Calculated properties

[AM05] Ni2AlAs (Pmc21, no. 26), biaxial ε∥ = -3%, (010) plane: volume = 12.8 Å^3/atom
[DFT (PBEsol)] HfSnS2Te2, ultrathin sheet, uniaxially strained in-plane by -3%, normal to a shortest lattice vector: cell length a = 3.768 Å, unit-cell edge length b = 6.591 Å, nearest-neighbor distance averaged over all atoms = 2.629 Å, geometric thickness (center to center of the outermost atoms) = 3.346 Å, shortest bond length from Te to its first coordination sphere = 2.869 Å, first-shell Te bond distance (max.) = 2.957 Å